DFT results

formula  symmetry  functional  atomic volume [A^3/atom]
tetragonal NiBaC2  P4/mmm, No. 123  r2SCAN+rVV10  20.9
monoclinic RuTiF8  P21/c, No. 14  r2SCAN+U  13.1